According to GGA-PBEsol, Pb₂ZrTiO₆ (space group No. 99) (under uniaxial strain of +1.5% in the [100] direction) has a c-axis lattice parameter of 8.334 Å, a volumetric mass density of 8.029 g/cc, an average nearest-neighbor distance ⟨d_NN⟩ of 2.066 Å, a distance from zirconium to the closest atom in its first coordination shell of 1.960 Å, a largest Zr–ligand distance in the first coordination shell of 2.068 Å and a mean ε_trans of -0.565 %. At the GGA-PBEsol level, CeRhCd2In3 (space group P-4m2) (+1% biaxial strain in the (100) plane) shows a c-axis lattice parameter of 7.510 Å, a volumetric mass density of 8.465 g/cc, an average nearest-neighbor distance ⟨d_NN⟩ of 2.861 Å, a distance from rhodium to the closest atom in its first coordination shell of 2.694 Å, a largest Rh–ligand distance in the first coordination shell of 2.773 Å and an out-of-plane strain normal to (100) of -0.716 %. According to GGA-PBE, MnFe₂Co (space group No. 166) (under uniaxial strain of -2% in the [112̄0] direction) (remark: doubtful) has a c-axis lattice parameter of 24.52 Å, a volumetric mass density of 8.612 g/cc, an average nearest-neighbor distance ⟨d_NN⟩ of 2.444 Å, a distance from cobalt to the closest atom in its first coordination shell of 2.444 Å, a largest Co–ligand distance in the first coordination shell of 2.505 Å and a mean ε_trans of 0.543 %. At the GGA-PBEsol level, rutile GeO2 (space group P42/mnm) (+0.8% uniaxial strain along [100]) shows a c-axis lattice parameter of 2.883 Å, a volumetric mass density of 6.127 g/cc, an average nearest-neighbor distance ⟨d_NN⟩ of 1.885 Å, a distance from germanium to the closest atom in its first coordination shell of 1.885 Å, a largest Ge–ligand distance in the first coordination shell of 1.922 Å and a mean ε_trans of -0.262 %. When unstrained GeO2 (rutile, P42/mnm) is measured, a = 4.395, c = 2.859 Å. When unstrained GeO2 (tetragonal, P42/mnm) is measured, the density is 6.28 g/cm³ (single crystal).